DFT results

Within r²SCAN, Sr2ZnRhO6 (strontium zinc rhodium oxide) (P21/c, no. 14) is found to have a √⟨u_a²⟩ of Rh at 298 K of 0.060 angstrom, an rms displacement of Rh along the b axis at 298 K of 0.061 angstrom, a square root of the c-axis mean-square displacement (MSD) of Rh at 298 K of 0.060 angstrom, a √⟨u_a²⟩ of O at 298 K of 0.094 angstrom, an rms displacement of O along the b axis at 298 K of 0.100 angstrom and a square root of the c-axis mean-square displacement (MSD) of O at 298 K of 0.095 angstrom.

The Mössbauer hyperfine parameters of 193Ir in VIrSi (vanadium iridium silicide) (Pnma, no. 62) was studied in r²SCAN, where its quadrupole splitting ΔE_Q of Ir equals -1.23 mm/s, its electric field gradient V_zz at Ir equals -7.28 ×10²¹ V/m² and its EFG asymmetry parameter η at the Ir site equals 0.76.

Within r²SCAN, Y2PtZn16 (R3m) is found to have an electric field gradient V_zz at Pt of -4.81 ×10²¹ V/m² and an EFG asymmetry parameter η at the Pt site of 0.00.

Within r2SCAN with HSE06 band edges, a Mg-on-Hg antisite defect in Mg3HgO4 (magnesium mercury oxide) (Cmmm, no. 65) (in equilibrium with the competing phases the host would decompose into) (remark: Its formation energy is below zero at every Fermi level, so either the crystal takes up this defect in bulk, or a competing phase that would limit it isn't listed) is found to have a ΔH_f (E_F = E_VBM + E_g/2) of -0.90 eV.